When TaNbTe5 [Pm] (at 4 GPa) is calculated with PET-OMAD-S (machine-learned potential) (remark: doubtful), the volume is 32.1 Å³/atom. We ran LDA (VWN) on EuZnSn [Immm, orthorhombic] and found that its DOS near E$_{F}$ (about ±0.2 eV) is 0.973 states/eV per atom, its spin polarisation of the electronic states near the Fermi level is 67.60 % and its maximum site-projected spin moment is 6.714 μB.